DFT results

NiPdPtFe (Pmm2), +3.6% (001) biaxial strain by WC => magnetization M 1.13 μ_B/atom
CrSr2GeO6 (Fm-3m) by LDA => magnetization M 0.20 μ_B/atom
FeLi2O3 (Cmc21) by PBE => magnetization M 0.00 μ_B/atom
manganese metastannate (MnSnO3) (R3c), +2% equibiaxial strain in (0001), other strain components zero by PBEsol => magnetization M 0.00 μ_B/atom